[DFT (PBE)] Pd2Ir2Si3Ge (Pm): density of states within about 0.2 eV of the Fermi level = 0.190 states/eV per atom